Computed values

Crystal & Symmetry & Case & Functional & Remark & Result \\
\hline
C42H24N16Se2 & P-1 & - & rVV10 & - & frequency of the lowest Γ-point optical mode (negative values denote imaginary frequencies) 29.77 cm^-1 \\
manganese iridium nitride (Mn2IrN) & P-6m2 & - & SevenNet-0 (machine-learned potential) & - & incompressibility 303 GPa \\
cadmium tin zinc oxide (Cd2SnZnO4) & Imm2 & - & LDA & doubtful: it relaxed to a cell whose proportions differ from the given one's by over 8% & atomic volume 14.0 Å³/atom \\
C14H12F4I2N2 & P21/c & - & LDA & - & hole effective mass mh* harmonically averaged over directions 2.760 m_e \\
Ca2Ti2O5 & P4/mmm & - & r²SCAN & - & incompressibility 156 GPa \\
indium gold antimonide (InAu2Sb) & P21/m & - & r²SCAN & - & D(E) averaged from about 0.2 eV below to about 0.2 eV above EF 0.416 states/eV per atom \\
MgK2Cl2I2 & I4/mmm & external pressure of 2 GPa & GGA-PBEsol & - & strong optical absorption onset E_onset at 10 μm⁻¹ 5.140 eV; optical reflectivity at a wavelength of 589 nm 11.12 %; index of refraction at 589 nm 2.000; k at 589 nm 0.000; index of refraction at 193 nm 2.707; k at 193 nm 1.507 \\
cadmium iodide (CdI3) & C2 & under biaxial strain of +1.6% in the (100) plane & r²SCAN & doubtful & electron effective mass 1.28 m_e \\